orthorhombic Mo₃WTa₂(010) (space group Amm2, orthorhombic), 9.2 Å slab; PBEsol (remark: doubtful: it includes the strain energy of another functional's geometry); surface energy 3.03 J m⁻²
tetragonal zirconium titanate (ZrTiO₄) (space group I4̄m2, tetragonal), (100)-oriented surface, 5.9 Å slab; PBE; surface energy 0.66 J m⁻²
fluorite-type In₂Au(110), 11.6 Å slab; r2SCAN; surface energy 0.67 J m⁻²
tetragonal lithium aluminum oxide (LiAlO₂) (space group P4₁2₁2, tetragonal), (001)-oriented surface, 9.4 Å slab; rSCAN (remark: doubtful: it includes the strain energy of another functional's geometry); surface energy 1.82 J m⁻²
h-BN-type magnesium oxide(101̄0), 15.1 Å slab; rigid-ion Morse (force field); surface energy 1.08 J m⁻²; vs measured: MgO (Fm-3m): mean surface energy = 1 J/m² (298 K, in vacuum)
orthorhombic Si₂CGe(100) (space group Pmn2₁, orthorhombic), 10.1 Å slab; PBEsol; surface energy 1.06 J m⁻²
B1 zinc oxide(001), 4.3 Å slab; MACE-MPA-0 (machine-learned potential); surface energy 0.65 J m⁻²
trigonal PtSeTe(112̄0) (space group P3m1, trigonal), 3.9 Å slab; PET-MAD-S 1.6 (machine-learned potential); surface energy 0.57 J m⁻²
ilmenite-type magnesium metagermanate(112̄0), 5.0 Å slab; PBEsol; surface energy 1.35 J m⁻²
trigonal InCsI₂(101̄0) (space group P3̄m1, trigonal), 17.9 Å slab; PET-OMAD-S (machine-learned potential); surface energy 0.08 J m⁻²
rhombohedral ZrHfSe₄(112̄0) (space group R3̄m, rhombohedral), 5.0 Å slab; PBEsol; surface energy 0.02 J m⁻²
tetragonal Hf₂CN(110) (space group P4/mmm, tetragonal), 6.8 Å slab; PBEsol; surface energy 1.80 J m⁻²
monoclinic NiFeGeSi(100) (space group P2₁, monoclinic), 4.5 Å slab; PBE (remark: doubtful); surface energy 1.16 J m⁻²
orthorhombic TiZrSi₂(100) (space group Pmn2₁, orthorhombic), 7.5 Å slab; PET-OMat-S (machine-learned potential); surface energy 1.81 J m⁻²
MnZnS2 (space group P3m1), (11-20) surface, 5.8 Å film; SevenNet-l3i5 (machine-learned potential) (remark: not the ground state); surface energy 0.38 J m⁻²
PbSb2O6-type CaSb2O6 (space group P-31m), (11-20) surface, 5.3 Å film; PBEsol; surface energy 1.29 J m⁻²